Calculated properties

Within r2SCAN with independent particles and HSE06's gap, at 589 nm, CaSiN2 (space group I-42d) (gap: HSE06, wavelength: 589, thickness: 500) is found to have a refractive index n (λ = 589 nm) of 2.13 and an optical birefringence at 589 nm of 0.024.

Within r2SCAN+rVV10 with independent particles and HSE06's gap, at 589 nm, cubic silver orthomolybdate (gap: HSE06, wavelength: 589, thickness: 500) is found to have a refractive index n (λ = 589 nm) of 2.30 and an optical birefringence at 589 nm of 0.000.

Within r2SCAN+D4 with independent particles and HSE06's gap, at 589 nm, monoclinic GeSeS (space group Pm) (gap: HSE06, wavelength: 589, thickness: 500) is found to have a refractive index n (λ = 589 nm) of 2.70 and an optical birefringence at 589 nm of 0.042.

Within r2SCAN+rVV10 with independent particles and HSE06's gap, at 589 nm, monoclinic ZrSeS2 (space group P2_1/m) (gap: HSE06, wavelength: 589, thickness: 500) is found to have a refractive index n (λ = 589 nm) of 3.08 and an optical birefringence at 589 nm of 0.291.